First-principles data

Al5GaN4P2 in Cm, germanium atom occupying a phosphorus lattice site (site 2 of 2), 1/8 substitution / DFT (r2SCAN) (remark: doubtful) / cell spin magnetic moment 0.333 Bohr magnetons / highest spin magnetic moment among all atomic sites 0.074 Bohr magnetons